DFT results

Task: estimate the r2SCAN result for monoclinic Y<sub>5</sub>Zr (Cm, No. 8).
Answer: electron count per formula unit in the interstitial region 0.15

Task: estimate the r2SCAN with HSE06 band edges result for a Mn substitutional on Sb (MnSb) in trigonal Sr<sub>3</sub>Al<sub>3</sub>Ge<sub>2</sub>SbO<sub>14</sub> (P321, No. 150) (in the growth that favours it most) (remark: further charges may be stable).
Answer: defect formation energy at mid-gap 0.59 eV

Task: estimate the r2SCAN result for monoclinic Y<sub>4</sub>PtBi (P2<sub>1</sub>/m, No. 11).
Answer: Y 4d PDOS at E<sub>F</sub> (states/eV/Y atom) 0.51, Pt 5d PDOS at E<sub>F</sub> (states/eV/Pt atom) 0.074, Bi 6s PDOS at E<sub>F</sub> (states/eV/Bi atom) 0.011 and Bi 6p PDOS at E<sub>F</sub> (states/eV/Bi atom) 0.081

Task: estimate the r2SCAN+rVV10 result for the Mössbauer signal from 197Au nuclei in orthorhombic NaAuBr<sub>4</sub>·2H<sub>2</sub>O (Pnma, No. 62).
Answer: QS(Au) -0.23 mm/s, principal EFG component V<sub>zz</sub> at the Au site -2.07 ×10²¹ V/m² and gold electric field gradient (EFG) asymmetry parameter 0.40

Q: What does r2SCAN give for orthorhombic NaLiSn<sub>2</sub>S<sub>4</sub> (Fmm2, No. 42)?
A: The luminous transmittance T<sub>lum</sub> for a 10 nm thin film is 71 %.

Q: What does r2SCAN with HSE06 band edges give for a Cl substitutional on O (ClO) in tetragonal BaZrO<sub>3</sub> (barium zirconate) (I4/mcm, No. 140) (site 4a at 0 0 0.25, in the growth that favours it most) (remark: further charges may be stable)?
A: The defect formation energy at mid-gap is 0.78 eV.

Q: What does r2SCAN give for Pd6PtAg5 (Immm)?
A: The principal EFG component V<sub>zz</sub> at the Pt site is -4.85 ×10²¹ V/m² and the platinum electric field gradient (EFG) asymmetry parameter is 0.86.

Task: estimate the HSE06+SOC result for mobile electrons in rhombohedral Ba<sub>2</sub>Mg(BO<sub>3</sub>)<sub>2</sub> (R-3m, No. 166).
Answer: thermopower at 900 K for a doping level of 1e+18 cm⁻³ -719 uV/K, thermopower at 900 K for a doping level of 1e+19 cm⁻³ -521 uV/K, thermopower at 900 K for a doping level of 1e+20 cm⁻³ -326 uV/K and thermopower at 900 K for a doping level of 1e+21 cm⁻³ -150 uV/K

Q: What does r2SCAN give for Y3RhN (Cmcm)?
A: The calculated band-gap energy is 0.00 eV.

Q: What does r2SCAN+rVV10 with HSE06 band edges give for a film of cubic AlP(111)A on cubic GaAs(111)B, coincidence cell 3 (remark: not checked against measurements)?
A: The E<sub>c</sub>(AlP) - E<sub>c</sub>(GaAs) is -0.33 eV.

Task: estimate the r2SCAN with HSE06 band edges result for a N antisite on the O site (NO) in orthorhombic La<sub>3</sub>BO<sub>3</sub>N<sub>2</sub> (Pnma, No. 62) (site 4c at 0.4 0.25 0.42, in the growth that favours it most).
Answer: formation energy in the 0 charge state with the Fermi level at the valence band maximum 1.16 eV and formation energy in the -1 charge state with the Fermi level at the valence band maximum 1.91 eV

Q: What does HSE06 give for interstitial H in CuAuIn2S4 (Fmm2) (remark: further charges may be stable)?
A: The (-/+) level relative to the valence band maximum is 1.64 eV and the (-/+) level's depth below the conduction band minimum is 0.11 eV.

Q: What does HSE06 give for F on Se's site in Cu2SiSeS2 (Imm2)?
A: The (-/+) level relative to the valence band maximum is 0.48 eV and the (-/+) level's depth below the conduction band minimum is 0.79 eV.

Q: What does r2SCAN with HSE06 band edges give for W on Nb's site in Ba2LaNbO6 (C2/m) (remark: further charges may be stable)?
A: The 300 K emission peak width (FWHM) for capture of a VBM hole by the 0 charge state is 0.67 eV.

Q: What does r2SCAN give for InAlAs<sub>2</sub>(001) contacted by Sr?
A: The interface energy E<sub>int</sub> is -2.90 J/m2.

Task: estimate the r2SCAN result for Ca2Pt4AuSi3 (P-4m2).
Answer: Au quadrupolar coupling constant C<sub>Q</sub> (absolute value) 12.4 MHz and highest Au NQR frequency 6.22 MHz

Q: What does HSE06 give for a vanadium substitutional on Ca in orthorhombic dicalcium germanide (site 4c at 0.15 0.25 0.58)?
A: The (0/+) level relative to the valence band maximum is 0.03 eV, the (0/+) level's depth below the conduction band minimum is 0.71 eV, the (-/0) level relative to the valence band maximum is 0.67 eV and the (-/0) level's depth below the conduction band minimum is 0.07 eV.

Q: What does r2SCAN+SOC give for tetragonal MnFe<sub>3</sub>Pd<sub>12</sub> (P4/mmm, No. 123)?
A: The anisotropy constant K is 0.020 MJ/m³ and the magnetic anisotropy energy (MAE) is 0.0074 meV per magnetic atom.

Q: What does r2SCAN give for euclase (BeAlSiO<sub>4</sub>(OH)) (at 300 K)?
A: The lattice thermal conductivity is 24 W/m-K, the phonon thermal conductivity of the isotopically pure crystal is 24 W/m-K, the κ<sub>lat</sub> (grain size 100 nm) is 12 W/m-K, the lattice contribution to the thermal diffusivity is 9.1 mm²/s and the anharmonic linewidth/frequency (heat-capacity-weighted, %) is 0.76.

Task: estimate the r2SCAN result for orthorhombic BiMnSe<sub>2</sub>Br (Pnma, No. 62).
Answer: Curie–Weiss temperature -103 K

Q: What does r2SCAN with HSE06 band edges give for an O antisite on the N site (ON) in orthorhombic Sr<sub>2</sub>PO<sub>3</sub>N (Pnma, No. 62) (in the growth that favours it most) (remark: further charges may be stable)?
A: The defect formation energy at mid-gap is 0.01 eV.

Task: estimate the r2SCAN result for orthorhombic Y<sub>3</sub>MgRhIr<sub>2</sub>In<sub>2</sub> (Amm2, No. 38).
Answer: principal EFG component V<sub>zz</sub> at the Ir site 22.4 ×10²¹ V/m², iridium electric field gradient (EFG) asymmetry parameter 0.58, Ir quadrupolar coupling constant C<sub>Q</sub> (absolute value) 443 MHz and highest Ir NQR frequency 234 MHz

Q: What does r2SCAN+rVV10 give for CuGaBrCl3 (P1)?
A: The Cu RMS displacement per axis at 0 K is 0.063 Å, the Ga RMS displacement per axis at 0 K is 0.049 Å, the Br RMS displacement per axis at 0 K is 0.053 Å and the Cl RMS displacement per axis at 0 K is 0.064 Å.

Task: estimate the r2SCAN+rVV10 with HSE06 band edges result for a film of tetragonal MgH<sub>2</sub>(101) on hexagonal PbI<sub>2</sub>(0001) [4H polytype] (remark: this method missed its lab check).
Answer: E<sub>v</sub>(MgH<sub>2</sub>) - E<sub>v</sub>(PbI<sub>2</sub>) -0.11 eV and E<sub>c</sub>(MgH<sub>2</sub>) - E<sub>c</sub>(PbI<sub>2</sub>) 2.71 eV